We ran r2SCAN+rVV10 on the removal of one surface atom as RuO4(g) on O-covered Ru(101̄0) at a coverage of 6.5 O atoms/nm², starting from the clean surface (cell area 0.92 nm²) (remark: not checked against measurements; an upper bound; r2SCAN+rVV10's magnetism here may be an artefact) and found that its removal energy (at the easiest site found, with any ligands taken from the surface) is 9.74 eV. We ran r2SCAN+rVV10 on the removal of one surface atom as AlI3(g) on I-covered Al(110) at a coverage of 4.4 I atoms/nm², starting from the clean surface (cell area 0.90 nm²) (remark: not checked against measurements; an upper bound) and found that its removal energy (at the easiest site found, with any ligands taken from the surface) is 2.48 eV.